DFT results

| formula | space group | system | theory | remark | result |
|---|---|---|---|---|---|
| SrGaTaO$_{5}$ | C2/c, #15 | - | r²SCAN | - | hole mass (harmonic mean over directions) 2.567 m_e; median energy of the optical transitions 8.996 eV |
| AlPSiS | P3m1, #156 | nanosheet, 2L | LDA | - | hole mass (harmonic mean over directions) 3.579 m_e |
| Y$_{2}$Ni$_{2}$O$_{5}$ | P4$_{2}$/m, #84 | - | TM | doubtful | hole mass (harmonic mean over directions) 8.884 m_e |
| SnGe$_{2}$Se$_{6}$ | C2/c, #15 | - | PBEsol | - | hole mass (harmonic mean over directions) 0.361 m_e |